First-principles data

CuAl$_3$(10-10) surface (space group P-3m1), 4.8 Å thin film
functional: PBEsol
work function: 4.29 eV

HfSnS$_2$Se$_2$ (space group Pm), freestanding sheet, 2-layer-thick film
functional: PBE+D3(BJ)
remark: doubtful
work function: 6.03 eV

SnAsSe$_3$, Ga substituting for Sn (Ga$_{Sn}$) in a sheet, 1 out of 6
functional: HSE06
remark: doubtful: the step to a band edge, which was taken from another method's bands, may not hold here
work function: 4.80 eV

ZrTaC$_2$(110) surface (space group P4/mmm), 4.6 Å thin film
functional: PBE
work function: 3.08 eV

FeB-type HfSi(100) surface, 10.3 Å thin film
functional: r²SCAN+rVV10
work function: 2.83 eV

NiAs-type CrTe(10-10) surface, 14.3 Å thin film
functional: PBE
work function: 4.50 eV

GeAsSe, Ga substituting for Ge (Ga$_{Ge}$) (site 2 of 2) in a sheet, 1 out of 8
functional: PBE
work function: 5.51 eV

PdTeSe(001) surface (space group C2/m), 11.5 Å thin film
functional: LDA
work function: 5.45 eV

Ag$_2$PdSn(100) surface (space group Pmmn), 4.7 Å thin film
functional: PBEsol
work function: 4.39 eV

NbWMo(100) surface (space group Fmm2), 6.4 Å thin film
functional: LDA
work function: 3.58 eV

TiCrP(10-10) surface (space group P-62m), 22.2 Å thin film
functional: LDA
remark: doubtful
work function: 3.87 eV

WC-type TaN(11-20) surface, 5.9 Å thin film
functional: PBE
work function: 4.37 eV
lab value: TaN (phase not stated): work function = 4.3 eV (film, approximate, gate metal)